DFT results

crystal & space group & system & theory & remark & electron affinity [eV] \\
\hline
AlB3N2P2(010) surface & Cm & 7.6 Å film & LDA & - & 4.33 \\
tetragonal barium dioxide(001) surface & I4/mmm & 6.9 Å film & HSE06@PBE & - & 1.49 \\
MnTiI6 & R3 & sheet, 1 layer & PBE & - & 5.15 \\
lithium aluminum disulfide(11-20) surface & R3m & 7.6 Å film & PBE & - & 3.51 \\
ordered Ge0.5Si0.5O2(001) surface & P2_1/c & 9.4 Å film & PBEsol & - & 4.59 \\
Ga3PAs2(100) surface & Imm2 & 3.9 Å film & PBE & - & 3.49 \\
SnSSe & - & ultrathin sheet & LDA & doubtful & 5.60 \\
phenacite-type germanium(IV) nitride(0001) surface & - & 6.2 Å film & HSE06@PBE & - & 4.92 \\